formula, functional, remark, out-of-plane height of Ga above the monolayer's outer atomic plane in the -1 charge state [Å], Bader charge of the Ga atom in charge state -1 [e]
Ga adsorbed on free-standing single-layer 2H-WS₂, HSE, "such sites, shapes and spins missed their lab check", 2.07, 0.51